Calculated properties

We ran DFT (LDA) on Ga2CuPS2 [I-4m2, #119] and found that its CBM effective mass is 0.10 mₑ.
We ran DFT (LDA) on Hf2ZrBaO7 [C2, #5] (remark: doubtful) and found that its CBM effective mass is 0.89 mₑ.
When Ti2ZrBa3O9 [Amm2, #38] (P = 6 GPa) is calculated with DFT (r2SCAN), the CBM effective mass is 0.66 mₑ.
When LiLuNiPb [F-43m] (+1% biaxial strain in the (001) plane) is calculated with hybrid DFT (HSE06) (remark: doubtful), the CBM effective mass is 0.49 mₑ.
When BaAs3 [P2_1/c, #14] is calculated with rMS-RPBEl (remark: doubtful), the CBM effective mass is 0.64 mₑ.
We ran DFT (r2SCAN) on Ag2CuRbSe2 [C2/m, #12] and found that its CBM effective mass is 0.42 mₑ.
When CTe14 [R-3m, #166] is calculated with r2SCAN-L, the CBM effective mass is 0.27 mₑ.
We ran hybrid DFT (HSE06) on Mg6Ca3Sb2NAs3 [P31m, #157] and found that its CBM effective mass is 0.19 mₑ.
We ran r2SCAN-L on MgHgSe2 [R3m] and found that its CBM effective mass is 0.07 mₑ.
We ran DFT (r2SCAN) on Pb7STe6 [R-3m, #166] (remark: doubtful) and found that its CBM effective mass is 0.21 mₑ.
We ran PBEsol+D3 on CF4 [Cmc21] (at 1 GPa) and found that its CBM effective mass is 1.73 mₑ.
When GaCl3 [P2_1/c, #14] (P = 8 GPa) is calculated with HSE06+D3(BJ), the CBM effective mass is 0.62 mₑ.